Simulation summary

PBE0 predicts that Ge on Y's site next to Zr on Y's site in cubic Y2O3 [Ia-3] (remark: some electrons of Ge_Y(-2) may be the host's own) has an association energy for Ge_{Y}[-2] + Zr_{Y}[0] -> (Ge_{Y}-Zr_{Y})[-2] (positive if bound) of 0.98 eV.
hybrid DFT (HSE06) predicts that a K vacancy in Cu1 K1 Se3 Zr1 [Cmcm] has an acceptor ionization energy (0/-1) of 0.00 eV and a (0/-1) level's depth below the conduction band minimum of 1.01 eV.
r²SCAN with HSE06 band edges predicts that a Mg self-interstitial in magnesium selenate (MgSeO4) [Cmcm] (remark: further charges may be stable) has a number of unpaired electrons (q = +2) of 0.00, a number of unpaired electrons (q = +1) of 1 and a number of unpaired electrons (q = 0) of 0.00.
r²SCAN+U gives the (110) surface of MgFeCrO4 [Imma] (ending in half a plane of Mg over 2 O, from the bulk band edges) an electron affinity χ of 3.29 eV.
hybrid DFT (HSE06) predicts that Cu migration by the interstitial mechanism in WS2 [P63/mmc] (bulk 2H, charge +1) has a migration energy barrier Em parallel to the (0 0 1) plane of 0.38 eV.
r²SCAN+rVV10 gives a random substitutional alloy of AgGaTe0.75S1.25 [I-42d] a mean Ag–Te NN distance of 2.77 Å, a mean Ag–S NN distance of 2.57 Å, a mean Ga–Te NN distance of 2.59 Å and a mean Ga–S NN distance of 2.31 Å.
r²SCAN+U gives the (001) surface of Ti4CO5 [C2/m] (ending in half a plane of O over O and Ti) an isotropic part of the surface stress tensor (positive for tension) of -0.9 N/m.
r²SCAN with HSE06 band edges predicts that a Sn vacancy in Cu2 Hg1 S3 Se1 Sn1 [Cm] (in the growth that favours it most) (remark: further charges may be stable) has a formation energy at the VBM for charge state +1 of 2.50 eV, a formation energy at the VBM for charge state 0 of 3.12 eV, a formation energy at the VBM for charge state -2 of 4.32 eV, a formation energy at the VBM for charge state -3 of 5.45 eV and a formation energy at the VBM for charge state -4 of 6.16 eV.